formula	space group	functional	largest spin magnetic moment in an atom-centered sphere [μB]	average spin splitting in the highest 1 eV of occupied states [eV]	splitting between spin-up and spin-down bands averaged over the bottom 1 eV of empty states [eV]
Sr2MnSb2	Pnma	r2SCAN+rVV10	4.22	0.012	0.009